Cd3MgS4 [P-43m], -0.8% biaxial strain in the (001) plane | MS2 | E(ε) − E(0) 0.647 meV per atom | average of the two in-plane principal stresses (tension taken as positive) -0.336 GPa